Q: What does PBE give for Mg4As2BrCl [P2/m] (remark: without LO-TO splitting)?
A: The highest-frequency Γ mode without LO–TO splitting is 332 cm^-1.

Task: estimate the MACE-MPA-0 (machine-learned potential) result for GeBiSbTe4 [R3m] (remark: without LO-TO splitting).
Answer: highest-frequency Γ mode without LO–TO splitting 147 cm^-1

Q: What does PBE give for Ni4As3Bi [Pmm2] (remark: without LO-TO splitting)?
A: The highest-frequency Γ mode without LO–TO splitting is 270 cm^-1.

Task: estimate the MACE-MPA-0 (machine-learned potential) result for the Co-Ru-Cu compound CoRuCu4 [R-3m] (remark: without LO-TO splitting).
Answer: highest-frequency Γ mode without LO–TO splitting 232 cm^-1

Task: estimate the MACE-MPA-0 (machine-learned potential) result for TiTaC2 (titanium tantalum carbide) [P4/mmm] (under uniaxial strain of +2% in the [100] direction) (remark: without LO-TO splitting).
Answer: highest-frequency Γ mode without LO–TO splitting 586 cm^-1

Q: What does PET-OMat-S (machine-learned potential) give for BiRuO3 [R3c] (remark: without LO-TO splitting)?
A: The highest-frequency Γ mode without LO–TO splitting is 526 cm^-1.

Q: What does Stillinger-Weber (force field) give for HgZnTe2 (mercury zinc telluride) [P3m1] (remark: without LO-TO splitting)?
A: The highest-frequency Γ mode without LO–TO splitting is 266 cm^-1.

Task: estimate the LDA result for CuSnO2 (copper tin oxide) [P4mm] (remark: doubtful: it relaxed to a cell whose proportions differ from the given one's by over 8%; without LO-TO splitting).
Answer: highest-frequency Γ mode without LO–TO splitting 547 cm^-1

Q: What does PBEsol give for an ultrathin sheet of Sb4S3SeTe2 (+2% uniaxial strain along the shortest lattice vector) (remark: without LO-TO splitting)?
A: The highest-frequency Γ mode without LO–TO splitting is 249 cm^-1.

Task: estimate the SevenNet-0 (machine-learned potential) result for Sn2SbVO6 [Pmm2] (remark: doubtful: it relaxed to a cell whose proportions differ from the given one's by over 8%; without LO-TO splitting).
Answer: highest-frequency Γ mode without LO–TO splitting 724 cm^-1

Q: What does MACE-MPA-0 (machine-learned potential) give for Au2O2Se [I4/mmm] (remark: without LO-TO splitting)?
A: The highest-frequency Γ mode without LO–TO splitting is 456 cm^-1.

Q: What does CHGNet 0.3.0 (machine-learned potential) give for HfVO4 (hafnium vanadium oxide) [P21] (remark: doubtful: it relaxed to a cell whose proportions differ from the given one's by over 8%; without LO-TO splitting)?
A: The highest-frequency Γ mode without LO–TO splitting is 695 cm^-1.

Q: What does SevenNet-0 (machine-learned potential) give for PbSrTi2O6 (lead strontium titanium oxide) [Fm-3m] (remark: without LO-TO splitting)?
A: The highest-frequency Γ mode without LO–TO splitting is 784 cm^-1.

Task: estimate the MACE-MPA-0 (machine-learned potential) result for Fe2CoPtNi4 [Pmm2] (remark: without LO-TO splitting).
Answer: highest-frequency Γ mode without LO–TO splitting 249 cm^-1

Q: What does EAM (force field) give for the Co-Ni-Al compound CoNiAl2 [R3m] (remark: doubtful: it relaxed to a cell whose proportions differ from the given one's by over 8%; without LO-TO splitting)?
A: The highest-frequency Γ mode without LO–TO splitting is 313 cm^-1.

Task: estimate the LDA result for L10 CuNi (ε_biax = -2.4% in the (001) plane, all other strains zero) (remark: without LO-TO splitting).
Answer: highest-frequency Γ mode without LO–TO splitting 328 cm^-1